DFT results

CCSD(T)//ωB97X-D3(BJ) gives the reaction IrF2Cl(g) → IrF2(g) + Cl(g) (remark: not checked against measurements) a BDE at 0 K of 2.49 eV.
CCSD(T)//ωB97X-D3(BJ) gives the gas-phase dissociation AsH2(OH) → AsH(OH) + H (remark: not checked against measurements) a BDE at 0 K of 2.93 eV.
CCSD(T)//ωB97X-D3(BJ) predicts that the gas-phase dissociation 1-C4H8 → CH2CHCH2CH2 + H (parent molecule: 1-butene) (remark: not checked against measurements) has a BDE at 0 K of 4.29 eV.
CCSD(T)//ωB97X-D3(BJ) predicts that the gas-phase dissociation GeH2MeCl → GeH2Cl + CH3 (remark: not checked against measurements) has a BDE at 0 K of 3.41 eV.
B2GP-PLYP-D3(BJ)//ωB97X-D3(BJ) predicts that the gas-phase dissociation SiMe(CF3) → SiMe + CF3 (remark: not checked against measurements) has a BDE at 0 K of 3.05 eV.
PBE0-D3(BJ)//ωB97X-D3(BJ) gives the reaction GaFCl(g) → GaCl(g) + F(g) (remark: not checked against measurements) a BDE at 0 K of 3.05 eV.
PBE0-D3(BJ)//ωB97X-D3(BJ) predicts that the reaction RhO2(g) → RhO(g) + O(g) (remark: not checked against measurements) has a BDE at 0 K of 3.92 eV.
ωB97M-V//ωB97X-D3(BJ) predicts that the gas-phase dissociation V(O)Me → VMe + O (remark: not checked against measurements; unsure, as CCSD(T) disagrees) has a BDE at 0 K of 6.24 eV.
PBE0-D3(BJ)//ωB97X-D3(BJ) predicts that the gas-phase dissociation SiMeBr3 → SiMeBr2 + Br (remark: not checked against measurements) has a BDE at 0 K of 3.88 eV.
CCSD(T)//ωB97X-D3(BJ) gives the gas-phase dissociation GaMe2(NMe2) → GaMe(NMe2) + CH3 (remark: not checked against measurements) a BDE at 0 K of 3.31 eV.
PBE0-D3(BJ)//ωB97X-D3(BJ) gives the gas-phase dissociation Rh(acac)(chd) → Rh(chd) + acac (acac: acetylacetonato, chd: 1,3-cyclohexadiene) (remark: not checked against measurements) a BDE at 0 K of 4.46 eV.
CCSD(T)//ωB97X-D3(BJ) predicts that the reaction SiF3(NH2)(g) → SiF2(NH2)(g) + F(g) (remark: not checked against measurements) has a BDE at 0 K of 7.09 eV.
B2GP-PLYP-D3(BJ)//ωB97X-D3(BJ) predicts that the gas-phase dissociation CrMe → Cr + CH3 (remark: not checked against measurements) has a BDE at 0 K of 1.89 eV.
ωB97M-V//ωB97X-D3(BJ) predicts that the reaction WO(NH2)2(g) → W(NH2)2(g) + O(g) (remark: not checked against measurements; a ground state's spin is unsure) has a BDE at 0 K of 8.00 eV.
ωB97M-V//ωB97X-D3(BJ) gives the gas-phase dissociation SnEtCl3 → SnCl3 + C2H5 (remark: not checked against measurements) a BDE at 0 K of 2.77 eV.
PBE0-D3(BJ)//ωB97X-D3(BJ) predicts that the gas-phase dissociation Ru(iPrCp) → Ru + iPrCp (remark: not checked against measurements; an atom's spin-orbit lowering may be too small) has a BDE at 0 K of 3.06 eV.
B2GP-PLYP-D3(BJ)//ωB97X-D3(BJ) predicts that the gas-phase dissociation (CH2SiH2)3 → C3H11Si3 (SMILES [CH]1[SiH2]C[SiH2]C[SiH2]1) + H (parent molecule: 1,3,5-trisilacyclohexane) (remark: not checked against measurements) has a BDE at 0 K of 4.12 eV.
r2SCAN-D4//ωB97X-D3(BJ) gives the gas-phase dissociation GaBr3(SMe2) → GaBr3 + Me2S (remark: not checked against measurements) a BDE at 0 K of 1.15 eV.
r2SCAN-D4//ωB97X-D3(BJ) gives the gas-phase dissociation SiMeI3 → SiI3 + CH3 (remark: not checked against measurements) a BDE at 0 K of 3.28 eV.
r2SCAN-D4//ωB97X-D3(BJ) gives the gas-phase dissociation AlMe(NCO) → Al(NCO) + CH3 (remark: not checked against measurements) a BDE at 0 K of 1.66 eV.
CCSD(T)//ωB97X-D3(BJ) gives the gas-phase dissociation GaMe(OMe)2 → Ga(OMe)2 + CH3 (remark: not checked against measurements) a BDE at 0 K of 3.32 eV.
r2SCAN-D4//ωB97X-D3(BJ) gives the gas-phase dissociation SiH2(NSi2H6) → SiH(NSi2H6) + H (remark: not checked against measurements) a BDE at 0 K of 2.55 eV.
ωB97M-V//ωB97X-D3(BJ) gives the gas-phase dissociation SiCl2(PH3) → SiCl(PH3) + Cl (remark: not checked against measurements) a BDE at 0 K of 4.24 eV.
B2GP-PLYP-D3(BJ)//ωB97X-D3(BJ) gives the reaction SnHI3(g) → SnI3(g) + H(g) (remark: not checked against measurements) a BDE at 0 K of 2.53 eV.
CCSD(T)//ωB97X-D3(BJ) predicts that the gas-phase dissociation SiMe2(NEtMe) → SiMe2 + NEtMe (remark: not checked against measurements) has a BDE at 0 K of 2.89 eV.
r2SCAN-D4//ωB97X-D3(BJ) gives the gas-phase dissociation AlMe(dmae) → Al(dmae) + CH3 (dmae: 2-dimethylaminoethoxo) (remark: not checked against measurements) a BDE at 0 K of 1.91 eV.
ωB97M-V//ωB97X-D3(BJ) gives the gas-phase dissociation SiH(OEt) → SiH + OEt (remark: not checked against measurements; a structure keeps a stray imaginary mode) a BDE at 0 K of 4.65 eV.
r2SCAN-D4//ωB97X-D3(BJ) predicts that the reaction SnH3Cl(g) → SnH2Cl(g) + H(g) (remark: not checked against measurements) has a BDE at 0 K of 3.02 eV.
B2GP-PLYP-D3(BJ)//ωB97X-D3(BJ) predicts that the gas-phase dissociation CoCl2(NCMe) → CoCl2 + MeCN (NCMe: acetonitrile) (remark: not checked against measurements) has a BDE at 0 K of 0.91 eV.
B2GP-PLYP-D3(BJ)//ωB97X-D3(BJ) predicts that vapor-phase MgBr(NH2) splitting into neutral MgBr and NH2 fragments (remark: not checked against measurements) has a BDE at 0 K of 3.46 eV.
PBE0-D3(BJ)//ωB97X-D3(BJ) gives the gas-phase dissociation TiEtCl → TiEt + Cl (remark: not checked against measurements) a BDE at 0 K of 4.96 eV.
ωB97M-V//ωB97X-D3(BJ) gives the gas-phase dissociation furan → C4H3O (SMILES [c]1ccoc1) + H (remark: not checked against measurements) a BDE at 0 K of 5.17 eV.